DFT results

Within DFT-r2SCAN, VRh2Ir8 in C2/m is found to have a reflectance (450 nm) of 74 %, a reflectance (550 nm) of 74 %, a reflectance (633 nm) of 75 % and a reflectance (650 nm) of 76 %.
K2RhBr2Cl4 in I4/mmm was studied in r2SCAN+rVV10, where its reflectance (450 nm) equals 23 %, its reflectance (550 nm) equals 16 %, its reflectance (633 nm) equals 14 % and its reflectance (650 nm) equals 13 %.
Zr2AgAl in Pmmm was studied in DFT-r2SCAN, where its reflectance (450 nm) equals 49 %, its reflectance (550 nm) equals 53 %, its reflectance (633 nm) equals 55 % and its reflectance (650 nm) equals 55 %.
Within DFT-r2SCAN, NiCu2Al4 in I4/mmm is found to have a reflectance (450 nm) of 63 %, a reflectance (550 nm) of 64 %, a reflectance (633 nm) of 58 % and a reflectance (650 nm) of 57 %.
LiBaCuAs2 in I-4m2 was studied in DFT-r2SCAN, where its reflectance (450 nm) equals 41 %, its reflectance (550 nm) equals 41 %, its reflectance (633 nm) equals 42 % and its reflectance (650 nm) equals 42 %.
Within DFT-r2SCAN, La2Ni4AlSi3 in P-4m2 is found to have a reflectance (450 nm) of 43 %, a reflectance (550 nm) of 47 %, a reflectance (633 nm) of 48 % and a reflectance (650 nm) of 48 %.
Within DFT-r2SCAN, RhAuSb4 in P21/c is found to have a reflectance (450 nm) of 58 %, a reflectance (550 nm) of 61 %, a reflectance (633 nm) of 62 % and a reflectance (650 nm) of 62 %.
Ti2W2Mn in I4/mmm was studied in DFT-r2SCAN, where its reflectance (450 nm) equals 52 %, its reflectance (550 nm) equals 54 %, its reflectance (633 nm) equals 54 % and its reflectance (650 nm) equals 53 %.
NbPdPt2 in Pmmn was studied in DFT-r2SCAN, where its reflectance (450 nm) equals 57 %, its reflectance (550 nm) equals 57 %, its reflectance (633 nm) equals 57 % and its reflectance (650 nm) equals 57 %.
Within DFT-r2SCAN, SrCaSi3 in Cmcm is found to have a reflectance (450 nm) of 36 %, a reflectance (550 nm) of 22 %, a reflectance (633 nm) of 32 % and a reflectance (650 nm) of 35 %.
LaAuIn6 in P4/mmm was studied in DFT-r2SCAN, where its reflectance (450 nm) equals 67 %, its reflectance (550 nm) equals 65 %, its reflectance (633 nm) equals 64 % and its reflectance (650 nm) equals 64 %.
CaMg8Ag4 in I4/mmm was studied in DFT-r2SCAN, where its reflectance (450 nm) equals 70 %, its reflectance (550 nm) equals 77 %, its reflectance (633 nm) equals 81 % and its reflectance (650 nm) equals 82 %.
La5ScAg6 in Immm was studied in DFT-r2SCAN, where its reflectance (450 nm) equals 45 %, its reflectance (550 nm) equals 49 %, its reflectance (633 nm) equals 53 % and its reflectance (650 nm) equals 54 %.
Within DFT-r2SCAN, Ti3BO in Cmcm is found to have a reflectance (450 nm) of 47 %, a reflectance (550 nm) of 47 %, a reflectance (633 nm) of 50 % and a reflectance (650 nm) of 51 %.
LaRhAgGa2 in P4/nmm was studied in DFT-r2SCAN, where its reflectance (450 nm) equals 50 %, its reflectance (550 nm) equals 56 %, its reflectance (633 nm) equals 57 % and its reflectance (650 nm) equals 58 %.
ErCuSi in P63/mmc was studied in DFT-r2SCAN, where its reflectance (450 nm) equals 32 %, its reflectance (550 nm) equals 54 %, its reflectance (633 nm) equals 63 % and its reflectance (650 nm) equals 63 %.